Simulation summary

r2SCAN meta-GGA run on umbite (K2ZrSi3O9·H2O) finished: distance to the next valence band = 0.00 eV